DFT results

According to PBEsol on r2SCAN geometries, the recoil ejection of Mo from the surface of initially bare Mo(110), then modified (added F: 1.2 per nm²) (kick along the outward normal to the Mo atom, which has 10 Mo-Mo and 1 Mo-F bonds to the surface and lies 1.48 Å below the highest atom, 0.84 nm² cell at 0 K) (remark: the same calculation in r2SCAN missed its lab check on differences between elements' cohesive energies) has a frozen-atom removal energy (to take neutral Mo far away with every atom frozen) of 8.63 eV.

According to r2SCAN meta-GGA, the recoil ejection of O from the surface of O/Al(110) at a coverage of 13.3 atoms/nm² (kick along the outward normal to the O atom, which has 2 O-Al bonds to the surface and is outermost, 0.90 nm² cell at 0 K) (remark: this method missed its lab check on differences between elements' cohesive energies) has a frozen-atom removal energy (to take neutral O far away with every atom frozen) of 9.00 eV.

According to r2SCAN meta-GGA, the recoil ejection of HfF4 from the surface of rearranged form of fluorinated monoclinic HfO2(-111), with F, then modified (O replaced by 2 F: 4.6 per nm²) (kick along the outward normal to the group HfF4 as a whole with ligands that it shared with its neighbours, which has 2 Hf-F and 2 F-Hf bonds to the surface and whose Hf lies 1.26 Å below the highest atom, 1.31 nm² cell at 0 K) (remark: not checked against measurements) has a frozen-atom removal energy (to take neutral HfF4 far away with every atom frozen) of 5.86 eV.

At the HSE06 on r2SCAN geometries level, the recoil ejection of SiF(OH) from the surface of SiO2(0001) (α-quartz) with 9.7 geminal silanols/nm², post-modified with 0.7 HF/nm² (kick along the outward normal to the group SiF(OH) as a whole, which has 2 Si-O bonds to the surface and whose Si lies 3.17 Å below the highest atom, 1.44 nm² cell at 0 K) (remark: not checked against measurements) shows a frozen-atom removal energy (to take neutral SiF(OH) far away with every atom frozen) of 10.83 eV.

At the PBEsol on r2SCAN geometries level, the recoil ejection of Cl from the surface of (2×1)-reconstructed Si(100) surface with one H per dimer atom, to which 5.1 HCl per nm² are then added (kick along the outward normal to the Cl atom, which has 1 Cl-Si bond to the surface and is outermost, 1.18 nm² cell at 0 K) (remark: the same calculation in r2SCAN missed its lab check on differences between elements' cohesive energies) shows a frozen-atom removal energy (to take neutral Cl far away with every atom frozen) of 4.71 eV.

According to r2SCAN+rVV10 on r2SCAN geometries, the recoil ejection of S from the surface of S/Cu(110) at a coverage of 5.6 atoms/nm² (kick along the outward normal to the S atom, which has 5 S-Cu bonds to the surface and is outermost, 0.72 nm² cell at 0 K) (remark: the same calculation in r2SCAN missed its lab check on differences between elements' cohesive energies) has a frozen-atom removal energy (to take neutral S far away with every atom frozen) of 5.21 eV.

According to r2SCAN+rVV10 on r2SCAN geometries, the recoil ejection of O from the surface of O/W(110) at a coverage of 14.2 atoms/nm² (kick along the outward normal to the O atom, which has 3 O-W bonds to the surface and is outermost, 0.85 nm² cell at 0 K) (remark: the same calculation in r2SCAN missed its lab check on differences between elements' cohesive energies) has a frozen-atom removal energy (to take neutral O far away with every atom frozen) of 6.89 eV.

At the HSE06 on r2SCAN geometries level, the recoil ejection of GeBr from the surface of clean Ge(100)-p(2×2) buckled-dimer surface after addition of 1.6 Br atoms per nm² (kick along the outward normal to the group GeBr as a whole, which has 3 Ge-Ge bonds to the surface and whose Ge lies 2.18 Å below the highest atom, 1.28 nm² cell at 0 K) (remark: the same calculation in r2SCAN missed its lab check on differences between elements' cohesive energies) shows a frozen-atom removal energy (to take neutral GeBr far away with every atom frozen) of 4.77 eV.